Calculations on gaseous dmap (name: 1-dimethylamino-2-propoxyl radical) with PBE0-D3(BJ)//ωB97X-D3(BJ) (remark: not checked against measurements) yield an IE_v of 7.95 eV, an adiabatic ionization energy (AIE) including structural rearrangement of the cation of 4.97 eV, an EA_v of 1.36 eV and a VDE of the anion of 1.93 eV.